TeBr₂ (P1, no. 1); r²SCAN shifted to the HSE06 gap+SOC; computed absorption edge offset above Eg: 0.03 eV; E_onset (direct absorption, α = 10/μm): 1.86 eV; 589 nm absorption coefficient due to k-conserving transitions: 21 per μm; limiting efficiency of a 0.5-micrometre-thick solar cell based on the direct absorption spectrum: 29.5 %
Np₃CeRb₄S₈ (R-3m, no. 166); r²SCAN+rVV10 shifted to the HSE06 gap; computed absorption edge offset above Eg: 0.17 eV; E_onset (direct absorption, α = 10/μm): 2.17 eV; 589 nm absorption coefficient due to k-conserving transitions: 8.3 per μm; limiting efficiency of a 0.5-micrometre-thick solar cell based on the direct absorption spectrum: 26.2 %
SnS (P2₁2₁2₁, no. 19); r²SCAN+rVV10 shifted to the HSE06 gap; computed absorption edge offset above Eg: 0.17 eV; E_onset (direct absorption, α = 10/μm): 2.17 eV; 589 nm absorption coefficient due to k-conserving transitions: 7.5 per μm; limiting efficiency of a 0.5-micrometre-thick solar cell based on the direct absorption spectrum: 21.9 %
LaWN3 (Ama2); r²SCAN shifted to the HSE06 gap; computed absorption edge offset above Eg: 0.13 eV; E_onset (direct absorption, α = 10/μm): 3.31 eV; 589 nm absorption coefficient due to k-conserving transitions: 0.00 per μm; limiting efficiency of a 0.5-micrometre-thick solar cell based on the direct absorption spectrum: 12.3 %
NiMoF6 (R-3); r²SCAN+U shifted to the HSE06 gap; computed absorption edge offset above Eg: 0.19 eV; E_onset (direct absorption, α = 10/μm): 3.81 eV; 589 nm absorption coefficient due to k-conserving transitions: 0.00 per μm; limiting efficiency of a 0.5-micrometre-thick solar cell based on the direct absorption spectrum: 2.9 %
AgCuIn2Te4 (I-42m); r²SCAN+rVV10 shifted to the HSE06 gap; computed absorption edge offset above Eg: 0.04 eV; E_onset (direct absorption, α = 10/μm): 1.82 eV; 589 nm absorption coefficient due to k-conserving transitions: 21 per μm; limiting efficiency of a 0.5-micrometre-thick solar cell based on the direct absorption spectrum: 23.1 %
CaSF (Cmce, no. 64); r²SCAN shifted to the HSE06 gap; computed absorption edge offset above Eg: 0.89 eV; E_onset (direct absorption, α = 10/μm): 4.77 eV; 589 nm absorption coefficient due to k-conserving transitions: 0.00 per μm; limiting efficiency of a 0.5-micrometre-thick solar cell based on the direct absorption spectrum: 1.4 %
SnSrS₂ (Pmc2₁, no. 26); r²SCAN+rVV10 shifted to the HSE06 gap; computed absorption edge offset above Eg: 0.11 eV; E_onset (direct absorption, α = 10/μm): 1.96 eV; 589 nm absorption coefficient due to k-conserving transitions: 12 per μm; limiting efficiency of a 0.5-micrometre-thick solar cell based on the direct absorption spectrum: 25.5 %